HfO2(001) (monoclinic, clean surface), Br atom (bonded to Hf of the surface; accepting an H bond from O) of reacted HBr (split into Br (on Hf) and H (on O)), surface coverage 0.95 nm⁻²; PBEsol ΔSCF on r2SCAN+rVV10 geometries (remark: not checked against measurements; the surface is metastable, as it has a lower form; other products may be lower); Br 3d5/2 binding energy minus that of Br bonded to H in gaseous HBr: -2.61 eV